Calculated properties

r2SCAN+rVV10 run on SnHgAg2SeS3 (P1), (011) facet finished: surface energy = 0.4 J/m²